First-principles data

* body-centered cubic molybdenum, dilute Sc dopant: LDA enthalpy of solution of Sc substituting for Mo -0.37 eV, ΔH_sol(Sc on Mo site) at saturation -0.24 eV, misfit volume of substitutional scandium on the molybdenum sublattice 2.2 Å³